Relaxed structures from a DFT study of interstitial Ti in Al8SbAs7 (F-43m)

They can include metastable forms and reference structures, such as a clean host or a free molecule. Learned potentials proposed many of the starting structures, and made any amorphous part.

A periodic cell (Al32As28Sb4Ti, charge +4), relaxed in r2SCAN:
65
Lattice="0 11.485 0 -11.485 0 0 0 0 11.485" pbc="T T T"
As -2.892 2.883 0.046
Sb -5.743 5.746 0.018
As -8.609 8.605 0.023
Al -1.453 4.517 1.448
Al -10.063 7.188 1.439
Al -7.19 10.055 1.439
Al -4.515 1.45 1.457
Ti -1.461 1.448 1.459
Al -9.87 1.516 1.506
Al -7.252 4.266 1.495
Al -4.269 7.253 1.502
Al -1.521 9.873 1.516
As -2.901 0.029 2.896
As -5.784 2.91 2.912
As -0.05 2.883 2.888
As -8.613 5.772 2.853
As -2.916 5.773 2.911
As -11.476 8.613 2.896
As -5.773 8.614 2.86
As -8.622 11.465 2.892
Al -7.251 1.488 4.263
Al -9.892 4.336 4.33
Al -4.343 4.332 4.34
Al -7.185 7.181 4.332
Al -1.505 7.25 4.265
Al -4.336 9.895 4.333
Al -10.06 10.048 4.333
Al -1.463 1.447 4.511
Sb -5.747 0.013 5.746
Sb -0.021 5.745 5.743
As -8.622 8.622 5.74
As -8.615 2.851 5.763
As -2.915 2.908 5.782
As -5.76 5.755 5.754
As -2.862 8.614 5.769
As -11.479 11.471 5.772
Al -10.063 1.433 7.184
Al -7.18 4.326 7.178
Al -9.977 7.234 7.23
Al -4.335 7.178 7.18
Al -7.232 9.978 7.233
Al -1.441 10.055 7.186
Al -4.266 1.488 7.252
Al -1.5 4.265 7.251
As -8.607 0.024 8.603
As -11.465 2.9 8.612
As -5.766 2.851 8.614
As -8.614 5.743 8.612
As -2.857 5.773 8.613
As -5.739 8.619 8.62
As -0.026 8.607 8.608
As -2.894 11.464 8.62
Al -1.51 1.517 9.866
Al -4.333 4.337 9.89
Al -9.877 9.881 9.876
Al -10.049 4.339 10.046
Al -7.23 7.232 9.974
Al -7.188 1.433 10.059
Al -1.439 7.188 10.061
Al -4.337 10.05 10.058
Sb -11.449 11.433 11.445
As -8.615 2.9 11.462
As -11.469 5.777 11.468
As -2.899 8.613 11.47
As -5.777 11.471 11.478

A periodic cell (Al32As28Sb4Ti, charge +2, atomic moments summing to 1.5 μB), relaxed in r2SCAN with forces of up to 0.11 eV/Å left:
65
Lattice="0 11.485 0 -11.485 0 0 0 0 11.485" pbc="T T T"
As -2.867 2.858 0.008
Sb -5.766 5.72 0.003
As -0.005 5.734 0.015
As -8.627 8.617 0.008
As -5.75 11.48 0.015
Al -4.299 1.424 1.422
Al -7.385 4.099 1.402
Al -1.432 4.281 1.422
Al -10.06 7.186 1.422
Al -4.136 7.348 1.424
Al -7.204 10.053 1.422
Al -10.031 1.454 1.514
Al -1.479 10.005 1.501
As -5.754 2.891 2.876
As -0.011 2.865 2.88
As -8.593 5.731 2.875
Ti -5.754 5.73 2.86
As -2.896 5.724 2.883
As -5.761 8.589 2.882
As -0.003 8.603 2.873
As -8.62 11.473 2.88
As -2.881 11.482 2.873
Al -1.418 1.397 4.311
Al -7.266 1.489 4.275
Al -9.996 4.219 4.275
Al -1.499 7.249 4.271
Al -4.236 9.985 4.271
Al -10.088 10.066 4.311
Al -4.212 4.212 4.447
Al -7.272 7.272 4.447
Sb -0.008 5.733 5.737
Sb -5.751 11.476 5.737
As -2.828 2.795 5.799
As -8.628 2.857 5.77
As -5.747 5.737 5.758
As -2.872 8.612 5.761
As -8.69 8.656 5.799
As -0.01 11.475 5.757
Al -10.069 1.415 7.188
Al -7.203 4.281 7.194
Al -4.295 7.189 7.192
Al -1.436 10.048 7.187
Al -4.273 1.458 7.265
Al -1.483 4.245 7.255
Al -10.027 7.211 7.265
Al -7.24 10.001 7.254
As -5.756 2.865 8.626
As -0.006 2.859 8.615
As -8.62 5.728 8.625
As -2.88 5.738 8.621
As -5.747 8.605 8.622
As -0.014 8.608 8.62
As -8.625 11.478 8.615
As -2.876 11.471 8.62
Al -7.174 1.392 10.035
Al -1.499 1.482 9.99
Al -4.232 4.216 9.994
Al -10.093 4.31 10.035
Al -1.414 7.153 10.04
Al -7.269 7.253 9.993
Al -10.003 9.986 9.99
Al -4.331 10.07 10.04
As -8.699 2.786 11.411
As -2.822 8.662 11.418
Sb -0.008 11.477 11.476

A periodic cell (Al32As28Sb4Ti, atomic moments summing to 1.8 μB), relaxed in r2SCAN:
65
Lattice="0 11.485 0 -11.485 0 0 0 0 11.485" pbc="T T T"
As -5.74 0.001 0.006
As -11.481 5.742 0.006
Al -4.283 1.442 1.421
Al -7.316 4.165 1.424
Al -1.442 4.282 1.427
Al -10.038 7.198 1.421
Al -4.171 7.31 1.426
Al -7.199 10.039 1.427
Al -9.999 1.482 1.513
Al -1.488 9.993 1.507
As -2.869 0.011 2.865
As -5.706 2.877 2.867
As -0.005 2.871 2.867
Ti -5.737 5.744 2.897
As -2.873 5.724 2.87
As -8.604 5.775 2.868
As -11.471 8.612 2.865
As -5.757 8.608 2.87
As -8.61 11.476 2.868
Al -7.248 1.507 4.236
Al -9.974 4.233 4.236
Al -1.503 7.251 4.241
Al -4.231 9.979 4.24
Al -1.423 1.42 4.302
Al -10.062 10.059 4.302
Al -4.197 4.197 4.404
Al -7.284 7.284 4.404
As -11.48 0.002 5.746
As -8.603 2.878 5.74
Sb -11.483 5.739 5.724
As -5.733 5.749 5.746
As -2.861 8.621 5.743
Sb -5.743 11.483 5.724
As -2.817 2.813 5.802
As -8.668 8.665 5.801
Al -10.04 1.442 7.17
Al -7.183 4.298 7.179
Al -4.289 7.192 7.174
Al -1.435 10.047 7.177
Al -4.258 1.466 7.261
Al -1.471 4.251 7.26
Al -10.014 7.224 7.261
Al -7.23 10.01 7.26
As -8.613 0.019 8.612
As -11.462 2.869 8.613
As -5.745 2.869 8.611
As -8.612 5.736 8.611
As -2.865 5.753 8.608
As -5.728 8.616 8.608
As -0.011 8.616 8.613
As -2.865 11.47 8.614
Al -7.171 1.422 10.043
Al -1.488 1.49 9.974
Al -4.222 4.224 9.971
Al -10.059 4.311 10.043
Al -1.423 7.166 10.041
Al -7.257 7.259 9.971
Al -9.991 9.995 9.974
Al -4.315 10.058 10.041
As -8.656 2.826 11.44
Sb -5.744 5.738 11.441
As -2.831 8.65 11.435
As -2.856 2.864 11.468
As -8.617 8.626 11.468
Sb 0.001 11.484 11.484

A periodic cell (Al32As28Sb4Ti, atomic moments summing to 2.2 μB), relaxed in r2SCAN with forces of up to 0.12 eV/Å left:
65
Lattice="0 11.485 0 -11.485 0 0 0 0 11.485" pbc="T T T"
As -5.741 0.001 0.004
As -11.48 5.741 0.004
Al -4.292 1.442 1.424
Al -7.332 4.149 1.442
Al -1.442 4.29 1.428
Al -10.039 7.19 1.424
Al -4.166 7.315 1.415
Al -7.191 10.039 1.429
Al -9.994 1.488 1.505
Al -1.486 9.995 1.505
As -2.869 0.014 2.865
As -5.721 2.881 2.873
As -0.005 2.872 2.864
As -2.872 5.736 2.87
As -8.6 5.76 2.872
Ti -5.728 5.752 2.896
As -11.468 8.612 2.866
As -5.745 8.609 2.87
As -8.609 11.476 2.864
Al -7.259 1.51 4.237
Al -9.971 4.222 4.236
Al -1.502 7.259 4.243
Al -4.222 9.98 4.243
Al -1.421 1.421 4.298
Al -10.06 10.061 4.298
Al -4.199 4.206 4.406
Al -7.276 7.283 4.405
As -11.478 0.003 5.743
Sb 0.001 5.737 5.72
Sb -5.744 11.483 5.72
As -2.817 2.815 5.795
As -8.61 2.872 5.754
As -5.735 5.746 5.753
As -2.857 8.624 5.752
As -8.666 8.664 5.795
Al -10.045 1.436 7.181
Al -7.188 4.293 7.185
Al -4.29 7.191 7.176
Al -1.43 10.052 7.18
Al -4.259 1.468 7.255
Al -1.476 4.253 7.258
Al -10.013 7.223 7.255
Al -7.228 10.006 7.257
As -8.612 0.009 8.613
As -11.471 2.869 8.612
As -5.744 2.868 8.61
As -8.614 5.737 8.61
As -2.866 5.753 8.61
As -5.728 8.615 8.609
As -0.005 8.616 8.612
As -2.866 11.475 8.612
Al -7.174 1.419 10.033
Al -1.493 1.494 9.979
Al -4.225 4.226 9.973
Al -10.062 4.308 10.034
Al -1.418 7.167 10.037
Al -7.255 7.256 9.972
Al -9.989 9.989 9.98
Al -4.315 10.063 10.037
As -8.654 2.826 11.424
Sb -5.75 5.732 11.448
As -2.827 8.654 11.427
Sb 0 0 11.481
As -2.861 2.868 11.478
As -8.612 8.62 11.477

A periodic cell (Al32As28Sb4Ti, charge -2, atomic moments summing to 1.7 μB), relaxed in r2SCAN with forces of up to 0.13 eV/Å left:
65
Lattice="0 11.485 0 -11.485 0 0 0 0 11.485" pbc="T T T"
As -0.002 5.74 0.009
As -5.741 11.48 0.009
Sb 0.001 11.483 0.001
Al -4.291 1.452 1.414
Al -1.465 4.281 1.444
Al -10.029 7.191 1.414
Al -4.18 7.301 1.439
Al -7.2 10.017 1.443
Al -9.982 1.5 1.517
Al -7.362 4.119 1.46
Al -1.505 9.976 1.507
As -5.7 2.885 2.848
As -8.596 5.782 2.848
As -2.873 0.015 2.857
As -0.007 2.878 2.863
Ti -5.748 5.733 2.922
As -2.871 5.74 2.874
As -11.466 8.608 2.858
As -5.742 8.61 2.874
As -8.604 11.474 2.862
Al -7.256 1.535 4.207
Al -9.945 4.225 4.207
Al -1.51 7.261 4.244
Al -4.22 9.971 4.243
Al -1.438 1.43 4.292
Al -10.052 10.044 4.293
Al -4.202 4.224 4.42
Al -7.258 7.279 4.419
As -11.472 0.011 5.735
Sb -5.747 0.004 5.717
As -8.588 2.893 5.744
Sb -11.476 5.733 5.716
As -2.826 2.815 5.792
As -5.711 5.77 5.783
As -2.845 8.636 5.755
As -8.666 8.655 5.792
Al -10.028 1.454 7.165
Al -7.181 4.301 7.195
Al -4.28 7.202 7.172
Al -1.43 10.052 7.181
Al -4.256 1.47 7.261
Al -1.492 4.248 7.252
Al -10.011 7.225 7.26
Al -7.234 9.989 7.253
As -8.611 0.016 8.598
As -11.466 2.871 8.599
As -5.741 2.868 8.615
As -8.614 5.74 8.615
As -2.866 5.761 8.608
As -5.721 8.616 8.608
As -0.012 8.616 8.616
As -2.865 11.469 8.616
Al -7.179 1.417 10.036
Al -1.493 1.498 9.97
Al -4.223 4.226 9.977
Al -10.064 4.302 10.036
Al -1.433 7.163 10.049
Al -7.256 7.257 9.977
Al -9.983 9.988 9.97
Al -4.32 10.049 10.049
As -8.663 2.818 11.407
As -2.842 8.64 11.434
As -2.852 2.869 11.468
Sb -5.765 5.716 11.467
As -8.613 8.629 11.468

A periodic cell (Al32As28Sb4Ti, charge -1, atomic moments summing to 2 μB), relaxed in r2SCAN with forces of up to 0.12 eV/Å left:
65
Lattice="0 11.485 0 -11.485 0 0 0 0 11.485" pbc="T T T"
Sb -11.484 0.001 0.002
As -5.741 0.001 0.007
As -11.48 5.741 0.007
Al -4.279 1.45 1.431
Al -1.454 4.275 1.437
Al -10.031 7.203 1.431
Al -4.164 7.317 1.433
Al -7.206 10.027 1.437
Al -9.981 1.5 1.517
Al -7.352 4.129 1.479
Al -1.499 9.982 1.515
As -2.869 0.015 2.866
As -5.698 2.875 2.876
As -0.007 2.874 2.862
Ti -5.735 5.746 2.902
As -2.871 5.729 2.866
As -8.606 5.783 2.876
As -11.466 8.612 2.866
As -5.752 8.61 2.865
As -8.608 11.475 2.863
Al -7.268 1.526 4.22
Al -9.955 4.213 4.22
Al -1.513 7.262 4.232
Al -4.219 9.969 4.232
Al -1.431 1.432 4.294
Al -10.051 10.051 4.295
Al -4.178 4.184 4.386
Al -7.296 7.303 4.386
As -11.477 0.006 5.739
Sb -5.747 0 5.715
Sb -11.482 5.733 5.714
As -5.731 5.75 5.739
As -2.813 2.815 5.805
As -8.601 2.88 5.753
As -2.857 8.624 5.751
As -8.666 8.668 5.805
Al -10.037 1.445 7.181
Al -7.185 4.296 7.184
Al -4.289 7.193 7.175
Al -1.434 10.046 7.182
Al -4.254 1.469 7.261
Al -1.477 4.249 7.268
Al -10.013 7.227 7.26
Al -7.232 10.005 7.269
As -8.612 0.019 8.614
As -11.463 2.87 8.615
As -5.743 2.87 8.606
As -8.612 5.738 8.606
As -2.869 5.756 8.61
As -5.725 8.613 8.61
As -0.011 8.616 8.612
As -2.864 11.47 8.611
Al -7.175 1.427 10.033
Al -1.494 1.495 9.971
Al -4.223 4.222 9.97
Al -10.054 4.306 10.033
Al -1.427 7.168 10.037
Al -7.26 7.258 9.97
Al -9.987 9.988 9.972
Al -4.314 10.055 10.037
As -8.654 2.827 11.418
As -2.833 8.649 11.425
As -2.858 2.866 11.468
Sb -5.758 5.723 11.458
As -8.615 8.624 11.468

A periodic cell (Al32As28Sb4Ti, charge +1, atomic moments summing to 2 μB), relaxed in r2SCAN:
65
Lattice="0 11.485 0 -11.485 0 0 0 0 11.485" pbc="T T T"
As -2.872 2.858 0.002
As -0.007 5.733 0.012
As -8.626 8.612 0.002
As -5.751 11.477 0.012
Al -4.307 1.426 1.425
Al -7.315 4.169 1.408
Al -1.443 4.289 1.428
Al -10.058 7.177 1.425
Al -4.189 7.296 1.413
Al -7.196 10.042 1.428
Al -10.022 1.462 1.512
Al -1.485 10 1.505
As -5.741 2.871 2.876
As -0.017 2.861 2.878
As -8.613 5.744 2.876
Ti -5.745 5.739 2.901
As -2.887 5.723 2.883
As -5.762 8.597 2.882
As -0.003 8.603 2.875
As -8.623 11.467 2.878
As -2.881 11.482 2.875
Al -1.425 1.401 4.313
Al -7.256 1.486 4.26
Al -9.998 4.228 4.26
Al -1.505 7.237 4.262
Al -4.247 9.979 4.262
Al -10.083 10.059 4.313
Al -4.227 4.208 4.431
Al -7.276 7.257 4.431
Sb -0.009 5.733 5.737
Sb -5.752 11.476 5.737
As -2.832 2.804 5.801
As -8.624 2.86 5.755
As -5.747 5.738 5.768
As -2.874 8.611 5.756
As -8.68 8.652 5.801
As -0.009 11.476 5.756
Al -10.062 1.422 7.181
Al -7.196 4.288 7.187
Al -4.304 7.181 7.186
Al -1.44 10.044 7.183
Al -4.274 1.456 7.263
Al -1.479 4.246 7.257
Al -10.029 7.211 7.263
Al -7.238 10.006 7.257
As -8.625 0.001 8.621
As -11.483 2.859 8.62
As -5.759 2.857 8.621
As -8.628 5.725 8.621
As -2.875 5.738 8.617
As -5.746 8.61 8.617
As -0.019 8.606 8.623
As -2.879 11.465 8.623
Al -1.5 1.481 9.991
Al -4.238 4.219 9.984
Al -7.265 7.246 9.984
Al -10.004 9.985 9.991
Al -7.181 1.406 10.053
Al -10.079 4.303 10.053
Al -1.427 7.155 10.051
Al -4.329 10.057 10.051
Sb -5.751 5.733 11.443
As -2.838 8.647 11.447
As -8.669 2.815 11.453
Sb -0.008 11.477 11.481

A periodic cell (Al32As28Sb4Ti, charge +3, atomic moments summing to 0.7 μB), relaxed in r2SCAN:
65
Lattice="0 11.485 0 -11.485 0 0 0 0 11.485" pbc="T T T"
As -2.944 2.886 0.032
Sb -5.748 5.745 0.012
As -8.611 8.607 0.019
Al -4.498 1.452 1.449
Ti -1.446 1.467 1.444
Al -1.447 4.468 1.444
Al -10.066 7.186 1.439
Al -7.193 10.054 1.443
Al -9.915 1.522 1.493
Al -7.249 4.261 1.496
Al -4.274 7.246 1.503
Al -1.499 9.882 1.497
As -2.898 0.007 2.895
As -5.786 2.901 2.914
As -0.035 2.886 2.942
As -8.608 5.774 2.853
As -2.908 5.767 2.904
As -11.477 8.607 2.899
As -5.771 8.615 2.868
As -8.631 11.477 2.883
Al -7.258 1.486 4.268
Al -9.903 4.331 4.314
Al -4.34 4.33 4.337
Al -7.184 7.183 4.329
Al -1.506 7.246 4.27
Al -4.312 9.926 4.31
Al -10.064 10.054 4.33
Al -1.452 1.453 4.495
Sb -5.75 0.006 5.748
Sb -0.015 5.747 5.745
As -8.623 8.623 5.737
As -8.619 2.86 5.763
As -2.918 2.902 5.782
As -5.757 5.758 5.755
As -2.871 8.615 5.768
As -11.483 11.471 5.78
Al -10.064 1.437 7.185
Al -7.181 4.326 7.178
Al -1.498 4.261 7.246
Al -9.983 7.235 7.228
Al -4.331 7.184 7.182
Al -7.233 9.981 7.23
Al -1.446 10.053 7.191
Al -4.271 1.487 7.255
As -8.599 0.028 8.596
As -11.469 2.899 8.618
As -5.766 2.861 8.616
As -8.613 5.749 8.61
As -2.855 5.773 8.605
As -5.74 8.624 8.62
As -0.021 8.607 8.608
As -2.885 11.477 8.628
Al -1.495 1.521 9.912
Al -4.316 4.331 9.9
Al -9.878 9.9 9.877
Al -10.049 4.34 10.045
Al -7.23 7.235 9.981
Al -7.188 1.437 10.061
Al -1.442 7.187 10.062
Al -4.331 10.054 10.061
Sb -11.435 11.387 11.433
As -8.621 2.899 11.466
As -11.476 5.768 11.473
As -2.902 8.607 11.475
As -5.783 11.471 11.479

A periodic cell (Al32As28Sb4Ti, charge +3, atomic moments summing to 0.8 μB), relaxed in r2SCAN:
65
Lattice="0 11.485 0 -11.485 0 0 0 0 11.485" pbc="T T T"
Sb -5.766 5.724 0.02
Sb -0.023 11.469 0.005
As -2.965 2.913 0.081
As -8.579 8.528 0.081
Al -1.441 4.323 1.447
Al -7.169 10.052 1.448
Al -4.365 1.391 1.458
Al -9.973 1.52 1.503
Al -7.259 4.232 1.501
Al -10.099 7.125 1.459
Al -4.278 7.215 1.504
Al -1.556 9.935 1.506
As -5.757 2.858 2.864
As -0.026 2.855 2.866
As -8.632 5.734 2.865
As -2.9 5.713 2.861
As -5.778 8.595 2.862
As -0.017 8.605 2.871
As -8.638 11.467 2.865
As -2.885 11.475 2.872
Al -7.23 1.471 4.227
Al -10.02 4.262 4.228
Al -1.508 7.184 4.214
Al -4.306 9.985 4.215
Al -1.474 1.443 4.303
Al -4.341 4.298 4.298
Al -7.192 7.151 4.298
Al -10.048 10.017 4.303
As -8.572 2.919 5.68
As -2.893 2.872 5.718
As -5.766 5.726 5.725
As -2.988 8.503 5.663
As -8.619 8.6 5.718
Sb -0.015 5.738 5.756
Sb -5.754 11.476 5.754
As -0.028 11.463 5.766
Al -1.585 9.909 6.976
Al -9.964 1.527 7.058
Al -4.253 1.509 7.211
Al -1.542 4.245 7.208
Al -7.172 4.32 7.172
Al -4.373 7.118 7.192
Al -9.982 7.24 7.211
Al -7.245 9.949 7.208
As -0.015 2.836 8.598
As -5.761 2.855 8.605
As -8.638 5.729 8.605
As -2.889 5.734 8.613
As -5.759 8.601 8.614
As -0.038 8.662 8.597
As -8.655 11.476 8.598
As -2.83 11.454 8.597
Ti -0.047 11.442 8.674
Al -4.297 4.26 9.98
Al -7.232 7.193 9.981
Al -7.181 1.444 10.068
Al -1.629 1.646 10.066
Al -10.047 4.309 10.07
Al -1.483 7.161 10.07
Al -9.847 9.863 10.067
Al -4.331 10.009 10.069
As -8.625 2.865 11.469
As -0.023 5.731 11.466
As -2.906 8.587 11.483
As -5.76 11.468 11.465

A periodic cell (Al32As28Sb4Ti, charge +2, atomic moments summing to 1.5 μB), relaxed in r2SCAN with forces of up to 0.19 eV/Å left:
65
Lattice="0 11.485 0 -11.485 0 0 0 0 11.485" pbc="T T T"
As -8.61 2.854 0.005
As -2.867 2.857 0.003
As -11.48 5.739 0.004
Sb -5.738 5.715 0.003
As -8.611 8.598 0.007
As -2.865 8.601 0.002
Sb -11.483 11.454 0.004
As -5.738 11.481 0.006
Al -4.288 1.406 1.431
Al -1.401 4.284 1.409
Al -10.056 7.169 1.432
Al -7.159 10.014 1.41
Al -10.011 1.477 1.476
Al -7.256 4.253 1.5
Al -4.254 7.237 1.477
Al -1.492 9.974 1.499
As -2.804 5.775 2.812
As -8.671 11.386 2.819
As -11.48 2.858 2.876
As -5.74 2.859 2.895
As -8.614 5.752 2.868
As -11.479 8.602 2.873
As -5.74 8.603 2.879
As -2.859 11.483 2.869
Al -7.361 1.403 4.118
Al -9.982 4.254 4.229
Al -4.21 4.424 4.221
Al -4.22 9.978 4.227
Al -1.421 1.405 4.297
Al -7.193 7.174 4.297
Al -1.47 7.238 4.261
Al -10.079 10.012 4.335
Ti -5.74 2.84 5.747
As -8.587 2.86 5.746
As -2.884 2.859 5.748
Sb -11.484 5.714 5.744
As -5.738 5.74 5.748
As -8.609 8.602 5.749
As -2.871 8.605 5.748
As -11.481 11.48 5.748
Sb -5.74 11.469 5.75
Al -10.055 1.403 7.199
Al -10.01 7.231 7.235
Al -4.287 7.175 7.201
Al -1.401 10.013 7.167
Al -1.492 4.252 7.266
Al -7.265 4.423 7.276
Al -7.261 9.977 7.27
Al -4.111 1.403 7.369
As -11.481 2.853 8.618
As -5.739 2.859 8.596
As -2.859 5.751 8.624
As -11.483 8.597 8.619
As -5.739 8.601 8.617
As -8.62 11.479 8.63
As -8.673 5.765 8.68
As -2.813 11.386 8.678
Al -1.469 1.476 10.017
Al -4.221 4.253 9.991
Al -7.229 7.232 10.016
Al -9.991 9.968 9.999
Al -7.19 1.403 10.065
Al -10.079 4.279 10.087
Al -1.423 7.169 10.064
Al -4.326 10.012 10.088

A periodic cell (Al32As28Sb4Ti, charge +3, atomic moments summing to 0.8 μB), relaxed in r2SCAN with forces of up to 0.11 eV/Å left:
65
Lattice="0 11.485 0 -11.485 0 0 0 0 11.485" pbc="T T T"
As -5.741 0 0.002
As -2.873 2.861 0.004
As -11.483 5.742 0.007
As -8.615 8.603 0.019
As -2.866 8.601 -0.001
Sb -0.002 11.455 0.008
Al -4.28 1.395 1.424
Al -1.403 4.293 1.411
Al -10.059 7.168 1.433
Al -7.158 10.017 1.411
Al -10.013 1.487 1.474
Al -7.262 4.259 1.487
Al -4.255 7.239 1.47
Al -1.49 9.965 1.498
As -2.802 5.788 2.811
As -8.681 11.386 2.821
As -11.48 2.861 2.88
As -5.733 2.869 2.896
As -8.611 5.749 2.86
As -11.475 8.601 2.875
As -5.743 8.6 2.881
As -2.857 11.48 2.866
Al -7.348 1.401 4.089
Al -9.969 4.256 4.224
Al -4.193 4.413 4.203
Al -4.206 9.965 4.215
Al -1.415 1.396 4.289
Al -7.193 7.162 4.291
Al -1.462 7.238 4.264
Al -10.084 10.008 4.341
As -2.887 2.869 5.742
Sb -11.471 5.707 5.744
As -8.603 8.596 5.742
Sb -5.743 11.464 5.748
As -11.479 0 5.751
Ti -5.756 2.8 5.761
As -8.549 2.87 5.764
As -5.746 5.698 5.756
As -2.872 8.6 5.751
Al -10.047 1.395 7.209
Al -10.022 7.25 7.233
Al -4.282 7.163 7.202
Al -1.403 10.017 7.167
Al -1.479 4.258 7.271
Al -7.301 4.481 7.311
Al -7.273 9.96 7.282
Al -4.083 1.401 7.354
As -11.474 2.853 8.615
As -5.755 2.869 8.558
As -2.851 5.75 8.62
As -5.734 8.595 8.613
As -0.009 8.603 8.624
As -8.624 11.467 8.633
As -8.705 5.801 8.712
As -2.813 11.387 8.688
Al -1.467 1.489 10.02
Al -4.216 4.256 9.978
Al -7.225 7.249 10.031
Al -9.997 9.964 10.006
Al -7.2 1.395 10.057
Al -10.091 4.276 10.099
Al -1.425 7.169 10.067
Al -4.331 10.008 10.092
As -8.607 2.853 11.483
Sb -5.735 5.708 11.48

A periodic cell (Al32As28Sb4Ti, charge +3, atomic moments summing to 0.8 μB), relaxed in r2SCAN:
65
Lattice="0 11.485 0 -11.485 0 0 0 0 11.485" pbc="T T T"
Sb -11.476 0.039 0.043
As -5.757 0.027 0.047
Sb -5.742 5.788 0.038
As -0.011 5.772 0.003
Al -4.207 1.578 1.34
Al -7.318 9.955 1.253
Al -9.978 1.562 1.494
Al -7.271 4.293 1.486
Al -1.417 4.368 1.451
Al -10.104 7.164 1.47
Al -4.225 7.289 1.491
Al -1.489 9.994 1.485
As -8.558 0.015 2.876
Ti -5.78 0.001 2.94
As -2.896 0.039 2.874
As -5.743 2.887 2.877
As -0.007 2.903 2.885
As -8.618 5.782 2.891
As -2.881 5.779 2.884
As -11.483 8.652 2.892
As -5.766 8.709 2.877
Al -1.425 1.492 4.349
Al -7.348 1.691 4.349
Al -10.024 4.307 4.257
Al -4.29 4.359 4.348
Al -7.21 7.207 4.349
Al -1.472 7.242 4.256
Al -4.086 9.913 4.342
Al -10.059 10.056 4.352
As -0.006 0.03 5.747
As -2.868 2.915 5.748
As -5.753 5.778 5.746
Sb -5.752 0.023 5.763
As -8.691 2.96 5.842
Sb -0.013 5.769 5.778
As -8.634 8.63 5.763
As -2.821 8.573 5.841
Al -10.093 1.44 7.221
Al -7.171 4.37 7.214
Al -4.342 7.174 7.221
Al -1.416 10.099 7.213
Al -4.216 1.563 7.262
Al -1.502 4.28 7.265
Al -10.009 7.258 7.267
Al -7.285 9.984 7.269
As -8.614 0.038 8.634
As -2.881 0.032 8.633
As -5.751 2.901 8.628
As 0 2.906 8.628
As -8.625 5.765 8.628
As -2.877 5.781 8.627
As -0.023 8.641 8.625
As -5.746 8.653 8.634
Al -1.468 1.517 9.995
Al -4.265 4.31 9.992
Al -7.233 7.235 9.982
Al -10.037 10.033 9.978
Al -7.202 1.492 10.066
Al -10.07 4.348 10.06
Al -1.437 7.197 10.06
Al -4.294 10.064 10.066
As -2.815 2.966 11.443
As -8.721 8.55 11.426
As -8.62 2.921 11.48
As -2.863 8.646 11.479

A periodic cell (Al64As56Sb8Ti, charge +2, atomic moments summing to 1.5 μB), relaxed in r2SCAN:
129
Lattice="-11.485 0 11.485 0 11.485 11.485 -11.485 11.485 0" pbc="T T T"
As -2.874 2.873 0.003
As -2.863 0.004 2.864
As -5.739 2.873 2.9
As -0.002 2.873 2.874
As -8.623 5.766 2.862
As -11.48 8.617 2.875
As -5.749 8.625 2.875
As -8.611 11.484 2.873
Al -4.207 4.445 4.212
Al -7.196 7.196 4.289
Al -10.053 10.064 4.303
Al -12.908 12.905 4.29
Sb -5.743 0.012 5.741
As -8.586 2.873 5.746
Ti -5.742 2.862 5.743
As -2.896 2.873 5.737
As -5.742 5.75 5.743
As -8.61 8.625 5.736
As -2.874 8.624 5.749
As -11.485 11.494 5.742
As -8.611 14.358 5.749
Sb -11.485 17.217 5.742
Al -12.887 10.026 7.15
Al -4.288 7.195 7.196
Al -10.011 7.264 7.213
Al -7.233 10.006 7.233
Al -10.046 12.923 7.171
Al -7.274 4.445 7.276
Al -12.98 15.752 7.261
Al -15.596 12.898 7.371
As -8.62 0.004 8.622
As -11.481 2.873 8.611
As -5.747 2.874 8.588
As -14.356 5.749 8.614
As -2.861 5.766 8.623
As -11.488 8.612 8.618
As -5.735 8.624 8.61
As -8.613 11.494 8.614
As -2.873 11.484 8.612
As -11.479 14.358 8.611
As -5.748 14.358 8.612
As -8.613 17.221 8.613
As -8.678 5.802 8.677
As -14.287 11.401 8.683
Al -12.92 7.171 10.05
Al -7.213 7.263 10.011
Al -9.983 9.994 9.983
Al -7.171 12.923 10.046
Al -12.954 13 10.016
Al -15.708 15.752 9.989
Al -10.077 4.292 10.077
Al -15.821 10.027 10.082
Al -4.302 10.064 10.053
Al -18.679 12.905 10.061
Al -10.052 15.806 10.052
Al -12.903 18.677 10.066
Sb -11.484 0.005 11.485
As -8.61 2.873 11.482
As -11.484 5.748 11.485
As -20.094 8.617 11.49
As -14.352 8.613 11.481
As -8.617 8.612 11.489
As -2.875 8.617 11.48
As -17.228 11.495 11.485
Sb -11.485 11.469 11.485
As -5.742 11.495 11.486
As -14.359 14.357 11.49
As -8.61 14.358 11.48
Sb -17.227 17.217 11.485
As -11.485 17.226 11.485
Sb -5.742 17.217 11.485
Al -12.892 4.292 12.892
Al -10.049 7.171 12.92
Al -7.149 10.026 12.887
Al -18.667 10.064 12.917
Al -15.798 12.923 12.924
Al -4.29 12.906 12.91
Al -12.918 15.806 12.918
Al -10.066 18.677 12.903
Al -15.757 7.264 12.958
Al -12.986 9.994 12.987
Al -21.473 12.975 12.982
Al -10.016 13.001 12.954
Al -18.72 15.732 12.989
Al -7.261 15.752 12.981
Al -15.726 18.718 12.978
Al -12.97 21.469 12.97
As -14.293 5.802 14.291
As -8.684 11.4 14.285
As -8.613 5.749 14.357
As -11.481 8.612 14.352
As -14.355 11.494 14.356
As -17.221 14.358 14.358
As -11.489 14.358 14.359
As -14.357 17.221 14.357
As -17.23 20.097 14.362
Al -7.374 12.895 15.597
Al -15.736 10.006 15.736
Al -18.721 12.985 15.733
Al -21.466 15.732 15.734
Al -9.989 15.752 15.709
Al -12.978 18.718 15.726
Al -15.71 21.472 15.711
Al -12.959 7.263 15.756
Al -10.082 10.026 15.821
Al -12.923 12.923 15.799
Al -15.796 15.796 15.796
Al -18.655 18.651 15.799
Sb -17.226 11.496 17.227
As -11.484 11.495 17.228
As -14.357 14.358 17.221
As -17.227 17.225 17.228
Sb -11.485 17.217 17.228
As -20.092 20.097 17.224
As -14.361 20.097 17.232
Al -12.917 10.064 18.667
Al -10.06 12.905 18.679
Al -15.733 12.986 18.721
Al -12.988 15.731 18.721
Al -18.658 15.796 18.658
Al -21.477 18.718 18.729
Al -15.799 18.651 18.656
Al -18.743 21.473 18.743
As -11.489 8.617 20.094
As -17.224 20.097 20.093
Al -12.982 12.975 21.473
Al -15.734 15.731 21.466
Al -18.729 18.718 21.477
Al -21.484 21.469 21.484
